compound, symmetry, functional, result
Zn-Al compound ZnAl, "P63/mmc, hexagonal", r²SCAN, fraction of incident solar radiation absorbed by a flat surface 15 %; localised surface plasmon Q factor (−ε1/ε2) for 633 nm light 1.41; 633 nm reflectivity 86 %; visible light transmission (VLT) at 10 nm film thickness 7 %; 633 nm reflectivity contrast between light polarizations 2 points; middle principal plasma frequency normalised by the highest 0.89
Rb2NbO3F, "I4mm, tetragonal", r²SCAN, magnetic moment per atom 0.00 μB per atom
Sc-Au compound ScAu, "Pm-3m, cubic", r²SCAN, spin polarization of the current (negative for minority spin) 0.0 %; minimum plasma frequency over all directions 5.90 eV; max. eigenvalue of the ωp tensor 5.90 eV; ρλ figure of merit 9.7 10⁻¹⁶ Ω m²; ρ0λ along the optimal transport axis 9.7 10⁻¹⁶ Ω m²; resistivity–mean free path product along the least favorable axis 9.7 10⁻¹⁶ Ω m²
SbBr2Cl, Cc, PBE+D3, crystal density 4.00 g/cm^3